{"formula": "YAG (yttrium aluminum garnet)", "case": "interstitial Fe (Fe_i), each chemical potential set to the energy per atom of the pure element", "xc": "r2SCAN with HSE06 band edges", "remark": "a lower state may be missing; not checked against measurements", "formation energy (E_F = E_g/2) [eV]": 3.74, "stable charge state q at midgap E_F [e]": 2}
{"formula": "an adlayer of CH on Al-terminated D023-ZrAl3(110)", "case": "1.47 nm² cell", "xc": "optB88-vdW//rev-vdW-DF2", "remark": "not checked against measurements", "E_f per adsorbate at 0.7 nm⁻² (average, referenced to CH4(g) and H2(g)) [eV]": 0.99, "E_f per adsorbate at 4.1 nm⁻² (average, referenced to CH4(g) and H2(g)) [eV]": 1.24, "E_f per adsorbate at 6.1 nm⁻² (average, referenced to CH4(g) and H2(g)) [eV]": 1.30, "E_f per adsorbate at 8.2 nm⁻² (average, referenced to CH4(g) and H2(g)) [eV]": 1.36}
{"formula": "gaseous LaCp2(SiH3)⁻", "case": "doublet, anion of: bis(cyclopentadienyl)(silyl)lanthanum", "xc": "ωB97X-D3(BJ)", "La Hirshfeld charge [e]": 0.22, "Hirshfeld (stockholder) charge per cyclopentadienyl fragment [e]": -0.38, "net Hirshfeld charge of the SiH3 fragment [e]": -0.45, "spin population (Hirshfeld) of the lanthanum atom": 0.79, "Hirshfeld spin population on each cyclopentadienyl ligand": 0.09, "spin population on the SiH3 fragment from Hirshfeld analysis": 0.02}
{"formula": "diamond(001)-2×1, otherwise covered with H", "case": "reaction H2O(g) → OH* + H* (dissociative adsorption) at the two atoms of one dimer (bare C and bare C), 1.01 nm² surface cell", "xc": "rev-vdW-DF2//r2SCAN+rVV10", "remark": "not checked against measurements", "precursor-state adsorption energy before reaction (negative = bound) [eV]": -0.31, "reaction energy relative to the separated reactants [eV]": -2.82}
{"formula": "thermal ALD of Ir on Ir(100) from Ir(CH2CHCH2)3, then O3", "case": "doses: 10 Pa for 2 s then 100 Pa for 10 s, with 5 s purges", "xc": "a mean-field microkinetic model on r2SCAN+rVV10//rev-vdW-DF2 (worse than guessing on published processes)", "remark": "this model missed its lab check; the model has no sink for the precursor's carbon, so any that stays limits growth; self-limited growth", "net Ir atom uptake per ALD cycle at 200 °C [atoms/nm²]": 1.5, "net Ir atom uptake per ALD cycle at 300 °C [atoms/nm²]": 1.5, "net Ir atom uptake per ALD cycle at 400 °C [atoms/nm²]": 1.4}
{"formula": "diffusion of the pair of substitutional Cl and a vacancy on Si sites in bulk NiSi2", "xc": "RPBE", "remark": "the same calculation in r2SCAN missed its lab check", "energy barrier for migration [eV]": 1.55}
{"formula": "Zn at the Σ11 (113)[1-10] symmetric tilt grain boundary of fcc Al", "case": "one segregated atom for every 0.93 nm² of boundary", "xc": "r2SCAN", "remark": "this method missed its lab check", "E_seg,min (from a bulk Al substitutional site, negative if bound) [eV]": -0.07}
{"formula": "HfO2 (amorphous, 6.7 surface OH per nm²)", "case": "F atom (bonded to C, and to Hf of the surface) of intact adsorbed CF2, surface coverage 0.84 nm⁻²", "xc": "PBEsol ΔSCF on r2SCAN+rVV10 geometries", "remark": "its lab check passed, but had no case like this; one small patch, and a learned potential made the glass; partly dissociated, with a bond stretched by over 18%; at best metastable, as a reacted form is lower; a bond of the surface opens", "F 1s binding energy (referenced to the vacuum level of the adsorbate-free surface, calibrated to one measured line) [eV]": 689.75}
{"formula": "H/Al3Ti(110) (adatom, Al-terminated surface, preadsorbed Cl at 10.0 nm⁻²)", "case": "surface cell area 1.4 nm²", "xc": "rev-vdW-DF2", "remark": "the surface itself rearranges; an adsorbed state may be short-lived; the layer has a lower arrangement that the search missed; may include a further rebuilding of the surface", "net adsorbate charge (Bader partitioning of the electron density) [e]": -0.84, "work-function difference between the surface with and without the adsorbate [eV]": 0.02, "ω_max of the adsorbate (harmonic) [cm-1]": 1530}
{"formula": "Ni at the Σ5 (001) twist grain boundary in fcc Rh", "case": "1.38 solute atoms per nm²", "xc": "RPBE", "remark": "the same calculation in r2SCAN missed its lab check", "ΔE_seg of the lowest-energy segregation site vs. the most stable bulk Rh site (negative = favourable) [eV]": -0.15}
{"formula": "nitrogen vacancy near the Si3N4/GaN(1-100) interface", "case": "4.1 Å from interface 2 in a-Si3N4, coordinated by 3 Si", "xc": "r2SCAN", "remark": "one site in one model; one charge is only metastable; the same calculation in HSE06 missed its lab check", "energy of the +1/0 transition level relative to the valence-band edge of GaN [eV]": 3.25, "energy of the +1/-1 transition level relative to the valence-band edge of GaN [eV]": 3.24, "energy of the 0/-1 transition level relative to the valence-band edge of GaN [eV]": 3.22}
{"formula": "amorphous InGaZnO_x (In/Ga/Zn molar ratio 10/1/1)", "case": "O atom (bonded to 4 In; 3.96 Å from the defect) at an O vacancy holding one H (charge -1; as H on metal; the missing O was bonded to 4 In; nearest metals In at 2.0 Å, In at 2.0 Å, In at 2.5 Å, In at 2.5 Å and Zn at 3.4 Å)", "xc": "r2SCAN", "remark": "such values missed their lab check; a learned potential made the glass; it may ionize in a larger cell; metals trap two of the electrons, and in HSE06 such forms are almost never as stable as charge +1", "electric quadrupole coupling constant C_Q of the O-17 nucleus [MHz]": -1.79, "electric field gradient asymmetry parameter": 0.86}
{"formula": "Si0.5Ge0.5(100) with OH and H coadsorbed at the Si and Ge sites, respectively, of every dimer, on alternate sides of the row", "case": "In atom (in C2H6In; bonded to 2 C, and to O of the surface) of the adsorbed product of the step O-H* + InMe3 → O-InMe2* + CH4, surface coverage 0.82 nm⁻²", "xc": "r2SCAN ΔSCF on r2SCAN+rVV10 geometries", "remark": "its lab check passed, but had no case like this; one random arrangement of the alloy; its calibration, in a metal, may not carry over; the product may have lower forms", "In 3d5/2 binding energy (referenced to the vacuum level of the adsorbate-free surface, calibrated to one measured line) [eV]": 449.55}
{"formula": "Au substituting for Hf in amorphous Hf41Si11N48", "case": "arithmetic mean over sites", "xc": "RPBE on r2SCAN geometries", "remark": "not checked against measurements; a learned potential made the glass; some hops differ from the host atom's; sites were chosen for an easy hop of the host's atom", "binding energy of the solute–V_Hf pair at neighbouring sites (positive = bound) [eV]": -0.45}
{"formula": "4-layer stack of WSi2N4 in AbBcBbA CaAbAaC AbBcBbA BcCaCcB stacking", "case": "bottom-up stacking notation, uppercase anions", "xc": "optB86b-vdW", "remark": "not checked against measurements", "V_2 − V_1 (mean electrostatic potential at each layer's atoms, layers numbered from the bottom) [mV]": -134.4, "V_3 − V_2 (mean electrostatic potential at each layer's atoms, layers numbered from the bottom) [mV]": 137.7, "V_4 − V_3 (mean electrostatic potential at each layer's atoms, layers numbered from the bottom) [mV]": 137.7}
{"formula": "hafnium orthosilicate", "sg": "I41/amd", "case": "Ti–vacancy complex (TiHf–VO), charge -2, spin 1, about Cs symmetry, nucleus: O with 1 Si at 1.58 Å and 1 Hf at 1.99 Å, 2.89 Å from the atom with the most spin", "xc": "HSE06", "N_p↑ − N_p↓ in the atom's PAW sphere [electrons]": 0.005}
{"formula": "In2O3 (amorphous)", "case": "O atom (bonded to 4 In; 2.98 Å from the defect) at an O vacancy (charge +2; the missing O was bonded to 4 In; nearest metals In at 2.3 Å, In at 2.5 Å, In at 2.5 Å, In at 2.7 Å and In at 3.7 Å)", "xc": "HSE06 on r2SCAN geometries", "remark": "such values missed their lab check; a learned potential made the glass", "electric quadrupole coupling constant C_Q of the O-17 nucleus [MHz]": 1.99}
{"formula": "bare β-Si3N4(0001)", "case": "reaction ZrCl4 → ZrCl3* + Cl* (dissociative adsorption), 1.50 nm² supercell", "xc": "rev-vdW-DF2//r2SCAN+rVV10", "remark": "not checked against measurements; other bonds change too", "reaction energy relative to the separated reactants [eV]": -5.58}
{"formula": "Ge–Si bond scission in aqueous Ge(SiH3)2(OH)-SiH3, a molecular model of SiGe, by H2O with the aid of NH3", "case": "3 added explicit waters, c(etchant) = 1 mol/L, along the associative path", "xc": "ωB97M-V/C-PCM//B3LYP-D4", "remark": "this method missed its lab check; ωB97M-V's barriers for Ge and SiGe are far above those from measured etch rates", "Gibbs free energy barrier at 25 °C (largest rise from the reactants or any preceding minimum) [kJ mol⁻¹]": 130.1, "log10 of the per-bond transition state theory rate in s⁻¹ at 25 °C in 1 M etchant": -10.0}
{"formula": "gas-phase ion-pair formation e⁻ + Nb(tBu)F4 → Nb(tBu)F3⁺ + F⁻ + e⁻", "xc": "ωB97M-V//ωB97X-D3(BJ)", "remark": "not checked against measurements", "0 K thermochemical threshold energy [eV]": 8.95}
{"formula": "cubic aluminum antimonide", "case": "Cd substituting for Al (CdAl)", "xc": "DD-RSH-CAM", "nearest-neighbour Cd–Sb distance, charge state 0 [Å]": 2.74, "Δr(Cd) from the lattice site, q = 0 [Å]": 0.08, "nearest-neighbour Cd–Sb distance, charge state -1 [Å]": 2.76, "Δr(Cd) from the lattice site, q = -1 [Å]": 0.02}
{"formula": "cubic yttrium(III) oxide", "sg": "Ia-3", "case": "Ca–F complex (CaY–FO), charge +1, spin 1/2, on the Y site with 6 O at a mean 2.28 Å, about C1 symmetry, nucleus: O with 4 Y at 2.22 to 2.38 Å, 2.97 Å from the atom with the most spin", "xc": "DD-PBE0 on HSE06 geometries", "¹⁷O Fermi contact term [MHz]": -7.76, "A_dip(¹⁷O) (A∥ = A_iso + 2A_dip) [MHz]": -7.83, "¹⁷O C_Q [MHz]": 1.06, "atomic spin population (Voronoi partitioning) [electrons]": 0.043}
{"formula": "a-Ga-Zn-O (cation ratio Ga:Zn = 1:2)", "case": "interstitial H (charge +1)", "xc": "r2SCAN", "remark": "not checked against measurements; a learned potential made the glass; with the core hole its sign may differ; most sites include a lasting rearrangement of the glass", "spread (1σ) of the initial-state O 1s BE shift among 27 sites, each the average over O within 4 Å of the defect not in hydroxyls, relative to the same atoms in the defect-free structure [eV]": 0.08}
{"formula": "amorphous InGaZnO_x (In/Ga/Zn molar ratio 1/1/2)", "case": "O atom (neighbours Zn at 1.96 Å (which has 4 O), Ga at 2.03 Å (5 O), In at 2.11 Å (6 O), In at 2.29 Å (5 O); 2.42 Å from the defect) at interstitial H (charge -1; as H on metal; nearest metals Ga at 1.7 Å, Zn at 2.2 Å, In at 2.2 Å, Zn at 2.8 Å and In at 3.1 Å)", "xc": "LAK ΔSCF on r2SCAN geometries", "remark": "not checked against measurements; a learned potential made the glass; usually not the lowest form at this charge; without the cell's charged background, about 0.2 eV higher per unit of positive charge", "O 1s chemical shift in binding energy, referenced to the average of all O sites in the defect-free film [eV]": -0.56}